C4H4Li2O6 (Cc, monoclinic) was studied in r2SCAN meta-GGA, where its powder d equals 0.97 pm/V, its largest d with pump and harmonic polarised alike equals 1.99 pm/V and its Miller ratio equals 0.330 pm/V. Within r2SCAN meta-GGA, ZnInAlS4 (I-4) is found to have a powder d of 9.35 pm/V, a largest d with pump and harmonic polarised alike of 12.8 pm/V and a Miller ratio of 0.134 pm/V. Within r2SCAN meta-GGA, Cu2SiS3 (Cmc2_1, orthorhombic) is found to have a powder d of 5.79 pm/V, a largest d with pump and harmonic polarised alike of 10.2 pm/V and a Miller ratio of 0.018 pm/V. BiMg2ScO6 (R3, rhombohedral) was studied in r2SCAN meta-GGA, where its powder d equals 7.49 pm/V, its largest d with pump and harmonic polarised alike equals 10.6 pm/V and its Miller ratio equals 0.196 pm/V.